At the r²SCAN+rVV10 level, Mo3ReS8 (Pmm2) shows a DOS within ~0.4 eV of EF of 0.230 states/eV per atom.
According to PBE, tetragonal PbSrSn2O6 (P4/mmm, no. 123) has an average volume per atom of 14.0 Å3/atom.
At the HSE06@PBE level, La2O2Se (P-3m1) (-1% biaxial strain in the (0001) plane) shows a calculated band gap of 3.64 eV.
At the PBEsol level, tetragonal ordered PbS0.5Se0.5 (P4/nmm, no. 129) shows an average volume per atom of 27.1 Å3/atom.